DFT results

Crystal & Symmetry & System & Theory & Remark & Result \\
\hline
IrLiRb$_2$Br$_6$ & P$\bar{3}$m1 & biaxially strained by +1.2% in the (11$\bar{2}$0) plane & r2SCAN & - & total (electronic + ionic) dielectric constant 7.6 \\
Lu$_2$AsPO$_8$ & I$\bar{4}$m2 & - & r2SCAN & doubtful: two programs disagree under PBEsol & average distance between As and its 4 nearest neighbours 1.688 angstrom \\
Ta2V & P4/nmm & - & PBEsol & - & computed E$_g$ 0.00 eV \\
SnSrCs$_2$Te$_4$ & I$\bar{4}$2m & - & PBEsol & - & lowest optical-branch frequency at the BZ center (negative for an imaginary mode) 38.73 1/cm \\
B$_5$N$_3$PAs & Imm2 & under an applied pressure of 2 GPa & r2SCAN & - & computed min. direct gap 0.678 eV \\
Sc3GaO & Pm-3m & - & BEEF-vdW & without LO-TO splitting & highest Γ-point phonon frequency 501 1/cm \\
Pb$_3$NbTi$_2$Mg$_6$ & C2/m & - & HSE06 & - & N(E) within ~0.4 eV of E$_F$ 0.443 states/eV per atom \\
ZnCdMgTe$_2$Se & C2 & - & r2SCAN & - & lowest optical-branch frequency at the BZ center (negative for an imaginary mode) 40.31 1/cm; average electronic part of the relative permittivity 6.357; polarization-averaged long-wavelength refractive index 2.521 \\